Calculated properties

| Crystal | System | Theory | Shortest bond length from Mn to oxo [Å] | Longest bond length from Mn to oxo [Å] | Mn–OH distance [Å] |
|---|---|---|---|---|---|
| [MnO3(OH)]⁻ dissolved in water | tetrahedral, doublet | B3LYP-D4/C-PCM with no outer waters | 1.596 | 1.624 | 1.784 |